When IrKS2 (P-3m1) is calculated with PBEsol, the B_0 is 78 GPa.
We ran r2SCAN+SOC on Ta substituting for Nb in Hf2NbSb (P4/mmm) (12.5% Ta) and found that its near-Fermi-level density of states (DOS, window half-width ≈ 0.4 eV) is 0.625 states/eV per atom.
We ran r2SCAN on the (101) surface of Sr4IrAu (P4/mmm) (12.7 Å film) and found that its nearest-neighbor distance averaged over all atoms is 3.102 Å, its vertical distance between the film's topmost and bottommost nuclei is 11.17 Å and its min. internuclear distance is 2.973 Å.
When Ga4CoRu3La2 (P-4m2) is calculated with r2SCAN, the unit cell dimension a is 4.378 Å and the c-axis length is 9.598 Å.
When MoTi3Hf2Si4 (Pm) is calculated with PBEsol, the near-Fermi-level density of states (DOS, window half-width ≈ 0.4 eV) is 0.508 states/eV per atom and the enthalpy of mixing ΔH_mix from the P4/m end members Hf5MoSi4 and Ti5MoSi4 is 33.28 meV per atom.
We ran rVV10 on a Cl_S center in Sb2SSe2 (R3m) (sublattice concentration 1/7) and found that its energy of substitution is -0.40 eV.
We ran HSE06 on Al8GaInAs8Sb2 (Pm) and found that its conduction-band effective mass is 0.12 mₑ.
When an Al_Zn center in ZnMgS2 (Pmn21) (sublattice concentration 1/16) is calculated with PBEsol, the energy of substitution is 1.00 eV.
We ran r2SCAN on the (11-20) face of Hf2AsP (P63/mmc) (5.5 Å thick layer) and found that its workfunction is 4.01 eV.
We ran MACE-MPA-0 (machine-learned potential) on a neutral Se_Al center in AlInSe2 (R3m) (pure-element reservoirs, 28-atom supercell) and found that its formation enthalpy is 3.05 eV.
We ran r2SCAN+rVV10 on the (11-20) face of FeBaTeO6 (P312) (7.6 Å thick layer) (remark: doubtful: it includes the strain energy of another functional's geometry) and found that its surface formation energy is 0.95 J/m2.
When PtSbTe (P213) is calculated with r2SCAN+SOC (remark: doubtful: it includes the strain energy of another functional's geometry), the formation enthalpy is -0.40 eV per atom.